CsFeI2Br (No. 12) (spins parallel) was studied in mTASK, where its largest spin moment on one atom equals 3.637 μB.
Within PET-OMAD-S (machine-learned potential), SnPb5SeTe5 (No. 8) is found to have a volume of 32 Å³/atom.
AsCu3 (No. 221) was studied in DFT-r2SCAN, where its energy of formation equals 0.0 eV/atom. Experiment gives AsCu3 (phase not stated) a formation enthalpy of -2.8 kcal/mol, or -0.0304 eV/atom (298 K).
pyrolusite (manganese dioxide) (+1.5% biaxial strain in the (001) plane) was studied in DFT (LDA), where its theoretical band gap equals 0.0 eV. Experimentally, unstrained MnO2 (β, P42/mnm) has a band gap of 0.26 eV.
As3Se2S2 (No. 12) was studied in SCAN+rVV10, where its density of states within about 0.2 eV of the Fermi level equals 0.289 states/eV per atom.
Pb2Ca2SbBiSe (No. 107) was studied in PET-MAD-S 1.6 (machine-learned potential), where its lowest optical phonon at the zone centre (negative if imaginary) equals -54.25 cm⁻¹.
Within MACE-MPA-0 (machine-learned potential), MnPd3Zn4 (No. 123) (-2% biaxial strain in the (001) plane) is found to have a volume of 14 Å³/atom.
Within DFT-r2SCAN, TiMoCN (R3m) is found to have an energy of formation of -0.9 eV/atom.
Sn5SSe3Te (No. 107) (-2% uniaxial strain along [001]) was studied in DFT-PBEsol, where its energy relative to the unstrained cell equals 3.448 meV/atom and its uniaxial stress, positive in tension equals -2.224 GPa.
Within MACE-MPA-0 (machine-learned potential), PtTaF6 (No. 225) is found to have a volume of 21 Å³/atom.
Within DFT-r2SCAN, tetragonal triuranium silicide (+1.6% biaxial strain in the (100) plane) is found to have a density of states within about 0.2 eV of the Fermi level of 1.911 states/eV per atom, an energy relative to the unstrained cell of 9.120 meV/atom and a mean in-plane stress, positive in tension of 4.671 GPa.
TiMn2Fe5 (No. 139) (+3% biaxial strain in the (001) plane) was studied in r2SCAN+rVV10 (remark: doubtful), where its net moment equals 2.4 μB/atom.
CsRbAgBi (No. 11) was studied in SCAN, where its volume equals 42 Å³/atom.
Mo4Au3O12 (No. 204) (on the lattice of Mo4Cu3O12) was studied in DFT-HSE06, where its density of states within about 0.4 eV of the Fermi level equals 0.211 states/eV per atom.
Within DFT-PBEsol, Ti3VC3 (No. 63) is found to have a volume of 11 Å³/atom.
Within DFT-r2SCAN, CoPt (No. 62) is found to have a longitudinal speed of sound in a polycrystal of 4.601 km/s, a transverse speed of sound in a polycrystal of 2.193 km/s and an elastic Debye temperature of 309.6 K.
Ir2BiAsS2 (No. 4) was studied in TASK, where its theoretical smallest direct gap equals 1.755 eV.
CoNi2 (No. 12) (-2% uniaxial strain along [010]) was studied in DFT-PBEsol, where its net moment equals 1.0 μB/atom.
Br (I-43m) was studied in r2SCAN+D3(BJ), where its theoretical band gap equals 0.7 eV.
CClF3 (chlorotrifluoromethane) (No. 36) was studied in BEEF-vdW, where its theoretical band gap equals 6.6 eV.
Na5BiO5 (No. 12) was studied in DFT-PBEsol, where its energy of formation equals -1.4 eV/atom.
Hf2Zr2S7Se (No. 156) (+2% uniaxial strain along [0001], other dimensions held) was studied in DFT-r2SCAN, where its hole mass (harmonic mean over directions) equals 0.328 m_e.
Within DFT-r2SCAN, ZnHg3STe3 (No. 160) is found to have a volume of 31 Å³/atom.
CH3N3O2Se (No. 2) was studied in rVV10 (remark: doubtful), where its hole mass (harmonic mean over directions) equals 3.715 m_e.
AlGeTe3 (No. 162) was studied in rMS-RPBEl, where its theoretical smallest direct gap equals 1.391 eV.
Within WC, Ni2Mo2Si3Ge (No. 99) is found to have a volume of 13 Å³/atom.
FePt6Ni (P4/mmm) (+2% biaxial strain in the (001) plane) was studied in PBEsol+DMFT, where its largest lasting moment of a d shell in the paramagnet equals 2.912 μB and its largest instantaneous moment of a d shell equals 3.058 μB.
Within DFT-PBEsol, Y5Sn3N8 (No. 166) (remark: without LO-TO splitting) is found to have a top optical phonon of 512 cm-1.
Cs2ZnI4 (cesium tetraiodozincate) (No. 11) (on the lattice of Cs2CdI4) was studied in DFT-PBEsol, where its mean distance to the nearest neighbour equals 2.960 Å and its mean distance from the Zn site to its 4 nearest neighbours equals 2.610 Å.
CaRuO4 (No. 141) (-3% biaxial strain in the (001) plane, other dimensions held) was studied in PBEsol+DMFT, where its largest lasting moment of a d shell in the paramagnet equals 1.245 μB and its largest instantaneous moment of a d shell equals 1.938 μB.
MgMnF6 (No. 149) was studied in DD-RSH-CAM, where its theoretical band gap equals 8.4 eV.
Sn5S7 (P-3m1) was studied in mBEEF (remark: doubtful: it includes the strain energy of another functional's geometry), where its energy of formation equals -0.3 eV/atom.